Simulation summary

reaction Co(iPr-dad)2* → Co(iPr-dad)* + iPr-dad* on Co/Si-terminated CoSi2(110), iPr-dad: 1,4-diisopropyl-1,4-diazabutadiene
functional: harmonic transition-state theory on RPBE//rev-vdW-DF2
remark: the reactant is unbound in this method, so this means little
log10 of the forward rate constant in s⁻¹ (200 °C): -4.5
log10 of the forward rate constant in s⁻¹ (300 °C): -1.7
log10 of the forward rate constant in s⁻¹ (400 °C): 0.2

reaction Rh(cod)(Cp)* → Rh(Cp)* + cod* on Rh(211) precovered with 11.2 H per nm², 1.78 nm² cell, cod: 1,5-cyclooctadiene
functional: harmonic transition-state theory on r2SCAN+rVV10//rev-vdW-DF2
remark: the same calculation in rev-vdW-DF2 missed its lab check on clean surfaces' barriers; an adsorbate's ring lies on the surface, and has nearly left its metal; DFT didn't follow the whole path; the slab's lower magnetic state isn't used; may be too fast, as any rise to the separated fragments isn't counted
log10 of the forward rate constant in s⁻¹ (200 °C): -4.3
log10 of the forward rate constant in s⁻¹ (300 °C): -1.2
log10 of the forward rate constant in s⁻¹ (400 °C): 0.9